Calculated properties

| Formula | System | Method | Remark | Lower bound on log10 of the ratio of the uptake rate on Cl-terminated Si to that on SiO₂ at 150 °C | Lower bound on log10 of the ratio of the uptake rate on Cl-terminated Si to that on SiO₂ at 250 °C | Upper bound on log10 of the ratio of the uptake rate on Cl-terminated Si to that on SiO₂ at 150 °C | Upper bound on log10 of the ratio of the uptake rate on Cl-terminated Si to that on SiO₂ at 250 °C |
|---|---|---|---|---|---|---|---|
| Si(100)-(2×1) with Cl-Si-Si-Cl dimers versus OH-terminated amorphous SiO₂ (4.1 groups/nm²) | initial uptake of HfCl4 after the inhibitor (dimethylamino)trimethylsilane (100 Pa; a full layer wherever it stays), p_precursor = 10 Pa | transition-state theory on HSE06-D3(BJ)//r²SCAN+rVV10 (no better than guessing on published processes) | r2SCAN+rVV10 missed its lab check on sticking probabilities; first steps on ideal surfaces, not a film's selectivity; one patch of a glass that a learned potential made; the limits are for a further step that takes 1 s or no time; the slab has a lower form; this approach missed its lab check on selectivity; uptake on Cl-terminated Si is rough; uptake on SiO2 may be too high | -23.4 | -21.1 | -13.8 | -11.1 |